r2SCAN run on Hf2Pd3Cu3 in R32 finished: Hf 5d partial density of states at the Fermi level per eV per Hf atom = 0.87, Pd 4d partial density of states at the Fermi level per eV per Pd atom = 0.20, Cu 3d partial density of states at the Fermi level per eV per Cu atom = 0.093
r2SCAN run on AgPbSbS3 in P21/c finished: Ag 4d PDOS per atom integrated over occupied states = 9.8, occupied Ag 4d band center relative to the valence band maximum = -2.98 eV, Pb 6s PDOS per atom integrated over occupied states = 1.9, occupied Pb 6s band center relative to the valence band maximum = -7.28 eV, Pb 6p PDOS per atom integrated over occupied states = 1.5, Sb 5s PDOS per atom integrated over occupied states = 1.8
r2SCAN run on Sr2Pd3 in Immm finished: spectral reflectance R(λ) at 450 nm = 47 %, spectral reflectance R(λ) at 550 nm = 47 %, spectral reflectance R(λ) at 633 nm = 45 %, spectral reflectance R(λ) at 650 nm = 45 %
r2SCAN run on Cs2K2Cd3O5 in P-1 finished: average net Bader charge per Cs atom = 0.79 e, average net Bader charge per K atom = 0.81 e, average net Bader charge per Cd atom = 1.09 e, average net Bader charge per O atom = -1.29 e
r2SCAN run on Sc6MnIn2 in P-62m finished: unscreened Drude ħω_p = 2.74 eV, minimum Drude plasma frequency over polarization directions = 1.18 eV, first (lowest) plasmon energy = 13.02 eV, solar absorptance at zero transmittance = 49 %, daylight transmittance of a 10 nm film = 35 %, width of the hyperbolic region = 0.00 eV
r2SCAN run on La4FeAu in C2/c finished: total magnetic moment per atom = 0.11 μB/atom
r2SCAN run on Zr5Zn2 in C2/c finished: Drude plasma frequency = 1.72 eV, √⟨v_F²⟩ = 1.96 ×10⁵ m/s, product of resistivity and mean free path = 35.8 ×10⁻¹⁶ Ω m², min. plasma freq. = 1.63 eV, maximum Drude plasma frequency = 1.79 eV, ρ × λ (best axis) = 34.0 ×10⁻¹⁶ Ω m²
r2SCAN run on V3Mn4Co in P4/mmm finished: electric field gradient Vzz at Co = -0.06 ×10²¹ V/m², EFG asymmetry parameter η at the Co site = 0.00, absolute value of eQV_zz/h at the cobalt nucleus = 0.650 MHz, highest zero-field quadrupole resonance frequency of the Co nuclei = 0.139 MHz
r2SCAN+rVV10 run on Cs2TaAt6 in I4/mmm finished: electron effective mass in the ab plane = 1.8 m_0, electron effective mass along c = 0.96 m_0
HSE06 run on Eu3Mn2AmO8 in Amm2 finished: theoretical energy band gap = 0.00 eV
r2SCAN run on Ca3(AsO4)2 in C2/m finished: electric field gradient Vzz at As = 4.72 ×10²¹ V/m², EFG asymmetry parameter η at the As site = 0.12, absolute value of eQV_zz/h at the arsenic nucleus = 35.5 MHz, highest zero-field quadrupole resonance frequency of the As nuclei = 17.8 MHz
r2SCAN run on TiPd9Te2 in P4/mmm finished: density of states at the Fermi level = 0.69 per eV per atom